[RPBE] RbAu (110) surface in Pm-3m, 17.8 Å film: E_vac − E_CBM = 2.5 eV